Simulation summary

Formula & Space group & Functional & Range-separation parameter μ [Å⁻¹] \\
\hline
kesterite silver zinc tin sulfide & - & a fit to the RPA's screening (on r2SCAN's bands) & 1.24 \\
strontium orthoplumbate & Pbam, no. 55 & a fit to the RPA's screening (on r2SCAN's bands) & 1.36 \\
mercury(II) molybdate & C2/c, no. 15 & a fit to the RPA's screening (on r2SCAN's bands) & 1.37 \\
Ba$_2$Sb$_2$O$_7$ & Imma, no. 74 & a fit to the RPA's screening (on r2SCAN's bands) & 1.40 \\